- bare Cu(111) vs. a-HfO2 (6.7 OH/nm²), initial uptake of HfCl4 after the inhibitor trimethoxy(phenyl)silane (100 Pa; a layer with a one-molecule gap in each cell wherever it stays), 10 Pa precursor partial pressure: transition-state theory on r²SCAN+rVV10 (no better than guessing on published processes) (remark: this method missed its lab check on sticking probabilities; first steps on ideal surfaces, not a film's selectivity; one patch of a glass that a learned potential made; the limits are for a further step that takes 1 s or no time; this approach missed its lab check on selectivity; uptake on HfO2 is rough) lower limit of log10 of the uptake rate on Cu(111) over that on HfO2 (150 °C) -3.0, lower limit of log10 of the uptake rate on Cu(111) over that on HfO2 (250 °C) -5.5, lower limit of log10 of the uptake rate on Cu(111) over that on HfO2 (350 °C) -7.2, upper limit of log10 of the uptake rate on Cu(111) over that on HfO2 (150 °C) 0.0, upper limit of log10 of the uptake rate on Cu(111) over that on HfO2 (250 °C) 0.0, upper limit of log10 of the uptake rate on Cu(111) over that on HfO2 (350 °C) 0.0